Q: What does r2SCAN give for tetragonal Sc-Rh-Hg compound Sc₂Rh₃Hg₂ in I4/mmm, No. 139?
A: The formation energy per atom is -0.60 eV atom⁻¹.